- Ag3CaSr (space group Cmcm): DFT (r2SCAN) absorptive part of the interband relative permittivity at 3 eV 3.4, absorptive part of the interband relative permittivity at 5 eV 3.5
- Cl6CrSr2 (space group P21/c): r2SCAN+U+rVV10 opposite-spin valence band edge below the VBM 2.42 eV, conduction band edge splitting ΔEc between spin channels 1.67 eV
- HgNiO6Os (space group P312): r2SCAN+U mean Ni spin magnetic moment including the spin polarization it induces 2 μB
- Tl3AgMn2Br9 (space group P-3m1): hybrid DFT (HSE06) calculated band-gap energy 0.00 eV
- Mo5V4Zr (space group P4/mmm): DFT (r2SCAN) CIELAB lightness L* 82, a* value -1, b* coordinate in CIELAB colour space 4, CIELAB chroma 4
- C11H16Cl4 (space group P21): r2SCAN+rVV10 shifted to the HSE06 gap refractive index n at 22° from [100] (λ = 589 nm) 1.68, refractive index along the b axis at 589 nm 1.71, refractive index at 16° from [001] at a wavelength of 589 nm 1.72
- BaCdF6Ni (space group P-31c): hybrid DFT (HSE06) maximum absolute local magnetic moment on Ni (atomic-sphere integration) 1.76 μB
- Ir2Mn (space group Pnma): DFT (r2SCAN) magnetization M 0.00 μ_B/atom
- PtRuSb2Zr2 (space group I-42d): r2SCAN shifted to the HSE06 gap refractive index n (λ → ∞) 3.89, electronic dielectric constant 15.2, refractive index n (λ = 589 nm) 4.96, long-wavelength Δn 0.001, refractive-index anisotropy at 589 nm 0.017, energy at which direct absorption first reaches 1 per micrometre 2.16 eV
- CaLaZn4 (space group Imm2): DFT (r2SCAN) N(EF) 0.76 per eV per atom
- InNTi2 (space group R3m): DFT (r2SCAN) shear elastic modulus 98.0 GPa, Young's modulus 242 GPa, Poisson's ratio σ 0.23, D_calc 6.51 g/cm³, K 151 GPa, universal anisotropy index (5G_V/GR + KV/KR − 6) 0.09 [experimental value: InNTi2 (hexagonal, P63/mmc): density = 6.54 g/cm³ (X-ray density)]
- Fe5Ta4Zn (space group P4/mmm): DFT (r2SCAN) magnetization M 0.00 μ_B/atom
- ClCsCu3O10V2Zn2 (space group C2): r2SCAN+U first-neighbor distance r(V–O) 1.67 angstrom, first-neighbor distance r(Cu–O) 1.86 angstrom, first-neighbor distance r(Zn–O) 1.93 angstrom, first-neighbor distance r(Cu–Cl) 2.73 angstrom, first-neighbor distance r(Cs–O) 3.60 angstrom
- F6SrW (space group P-1): r2SCAN+U shifted to the HSE06 gap refractive index n at 42° from [100] (λ = 589 nm) 1.53, refractive index at 35° from [001] at a wavelength of 589 nm 1.57, refractive index n at 48° from [100] (λ = 589 nm) 1.58
- Ba7LaRh3 (space group R3m): r2SCAN+rVV10 5p orbital population per Ba atom (occupied states) 6.0, centre of gravity of the occupied Ba 5p states with respect to the Fermi energy -14.00 eV, 5d orbital population per La atom (occupied states) 2.2, centre of gravity of the occupied La 5d states with respect to the Fermi energy -1.81 eV, 4f orbital population per La atom (occupied states) 0.2, centre of gravity of the occupied La 4f states with respect to the Fermi energy -1.88 eV
- Ni2PtV (space group I4/mmm): DFT (r2SCAN) N(EF) 0.66 per eV per atom
- Sr7La (space group Fm-3m): DFT (r2SCAN) first-neighbor distance r(Sr–La) 4.26 angstrom, shortest Sr–Sr distance 4.26 angstrom
- SrIrGa2 (space group P63/mmc): DFT (r2SCAN) enthalpy of formation -0.61 eV per atom
- AuGeS3Y (space group Cmcm): r2SCAN shifted to the HSE06 gap refractive index n (λ → ∞) 3.12, electronic dielectric constant 9.75, refractive index n (λ = 589 nm) 3.88, long-wavelength Δn 0.265, refractive-index anisotropy at 589 nm 0.443, energy at which direct absorption first reaches 1 per micrometre 2.05 eV
- B2O6SrV (space group P-1): r2SCAN+U ΔE to next VB (same spin) 1.07 eV
- CoMn2O6 (space group C2/m): r2SCAN+U+rVV10 average QTAIM charge of Co 1.68 e, average QTAIM charge of Mn 2.00 e, average QTAIM charge of O -0.95 e
- As2Fr (space group C2/m): hybrid DFT (HSE06) calculated band-gap energy 0.99 eV
- Ir3ScZr2 (space group P4/mmm), Ir-193 Mossbauer data: DFT (r2SCAN) mean isomer shift δ with respect to metallic iridium 1.44 mm/s
- K3Sb4O10(BO3) (space group P-1): DFT (r2SCAN) hole eff. mass (6° from [110]) 4.1 m₀, hole eff. mass (5° from [1−10]) 18 m₀
- Ru-1212 (Ru-1212) (space group P4/mbm), Gd-155 Mossbauer data: DFT (r2SCAN) δ(Gd) relative to the SmPd3 source 0.55 mm/s, Gd quadrupole coupling constant -3.03 mm/s, EFG tensor eigenvalue Vzz for Gd -6.87 ×10²¹ V/m², EFG asymmetry parameter η at the Gd site 0.21
- FePd6Sn (space group P4/mmm): DFT (r2SCAN) 5p orbital population per Sn atom (occupied states) 2.4, centre of gravity of the occupied Sn 5p states with respect to the Fermi energy -4.23 eV
- Cu2SiTe4 (space group P-42m): r2SCAN+rVV10 EFG tensor eigenvalue Vzz for Te 33.4 ×10²¹ V/m², EFG asymmetry parameter η at the Te site 0.08
- CuO4Tc (space group Cmcm): hybrid DFT (HSE06) calculated band-gap energy 1.02 eV
- Ga12Pt6Sr (space group R-3m): DFT (r2SCAN) enthalpy of formation -0.63 eV per atom
- Ru2Sc7Te2 (space group Imm2): DFT (r2SCAN) plasma energy ħω_p 1.22 eV, Fermi-surface rms average of vF 1.53 ×10⁵ m/s, ρ0 × λ 57.7 ×10⁻¹⁶ Ω m², minimum plasma frequency 0.85 eV, maximum plasma frequency 1.40 eV, product of resistivity and electron mean free path along the most favourable axis 41.8 ×10⁻¹⁶ Ω m²
- GeMnYb (space group P-62m): DFT (r2SCAN) maximum spin moment within an atomic sphere 4.00 μB
- Na4CrSbO6 (space group C2): r2SCAN+U shifted to the HSE06 gap refractive index at 589 nm normal to the ab plane 1.78, refractive index along the b axis at 589 nm 1.86, refractive index n along [100] at λ = 589 nm 1.87